At the r2SCAN level, an O atom (bonded to 4 In at 2.13 to 2.53 Å) in amorphous indium-zinc oxide (1:2 In:Zn) (defect-free, quenched sample 3) (remark: such values missed their lab check; a learned potential made the glass) shows a C_Q(¹⁷O) of 2.33 MHz and a η_Q of 0.85.
At the PBEsol on rescaled r2SCAN geometries level, a free-standing 1.91 nm thick (111) film of TaN [No. 225] (15 atomic layers, both faces Ta-terminated, 300 K, current along [10-1]) (remark: not checked against measurements) shows a width-normalized ballistic conductance of 23.5 G₀/nm, a ballistic electrical conductance divided by cross-section area of 0.961 ×10¹⁵ S/m², a per-area ballistic conductance ratio (G/A)/(G/A)_bulk of 0.577 and a (σ/τ)/(σ/τ)_bulk at equal constant τ of 0.380.
At the PBEsol level, CoSi [P213] (B20 structure, in shear on (001) along [110], other stresses relaxed) shows a shear component of the Cauchy stress at an imposed shear strain of 21% of 21.6 GPa, a shear component of the Cauchy stress at an imposed shear strain of 22.8% of 22.2 GPa, a shear component of the Cauchy stress at an imposed shear strain of 23.6% of 22.3 GPa and a shear component of the Cauchy stress at an imposed shear strain of 24.1% of 22.1 GPa.
At the rev-vdW-DF2 level, the reaction Al(C2H5)3* → Al(C2H5)2* + C2H5* on Al-terminated γ-TiAl(110) precovered with 17.5 F per nm² (1.37 nm² cell) (remark: the layer has a lower arrangement that the search missed; the barrier may be too high, as the path starts above the reactants' lowest state; the surface itself rearranges; the search may have missed a lower arrangement of the layer; may include a further rebuilding of the surface) shows a stretched Al-C bond length in the TS geometry (bond breaking) of 3.50 Å, a ν‡ (magnitude of the imaginary frequency, fixed slab) of 45 cm-1, a net QTAIM charge on the adsorbate in the transition state of 0.27 e and a ΔZPE‡ (forward) of 0.06 eV.
At the HSE06 ΔSCF on r2SCAN+rVV10 geometries level, a Cl atom (in ClMoO2; bonded to Mo) of reacted MoO2Cl2 (split into ClHMoO3 (with OH from the slab, with no bond to the surface) and Cl (on Zn)) on hydroxylated wurtzite ZnO(10-10), with 3.0 terminal OH, 3.0 bridging OH and 3.0 H2O per nm² (coverage 0.75 per nm²) (remark: not checked against measurements; other products may be lower) shows a ΔBE(Cl 2p3/2) vs. Cl bonded to Mo in MoO2Cl2(g) of -1.95 eV.
According to rev-vdW-DF2, gaseous V(S2CNEt2)2O (from the crystal with space group P21/c, 4 formula units per primitive cell) has a dipole moment of 6.35 D, a mean V–O bond distance of 1.595 Å and a mean V–S bond distance of 2.416 Å.
According to r2SCAN on HSE06 geometries, Pd_{Ga} in beta-Ga2O3 (charge 0, spin 1/2, on the Ga site with 6 O at a mean 2.00 Å, about C1 symmetry, nucleus: O with 2 Ga at 1.83 to 1.84 Å and 1 Pd at 2.00 Å, 2.0 Å from the atom with the most spin) (remark: in a test radical the isotropic part was over 25% off the all-electron value) has a Fermi contact hyperfine coupling a_iso of ¹⁷O of -13.8 MHz and an anisotropic part b of the ¹⁷O hyperfine interaction (A∥ = a_iso + 2b) of -1.41 MHz.
At the HSE06 level, Mg on Si's site next to Si on N's site in β-Si3N4 [P63/m] (in its lowest form at each charge) (remark: the supercell may bias an open shell's anisotropy; not checked against measurements) shows a dE_f/dε for biaxial strain in the (001) plane, tension positive, q = 0 of -344 meV/%, a strain derivative of the defect formation energy for uniaxial stress along [100] (tensile strain positive), charge state 0, minimum over defect orientations of -170 meV/% and a dE_f/dε for uniaxial stress ∥ [100] (ε > 0 in tension, q = 0, max. over orientations) of -61 meV/%.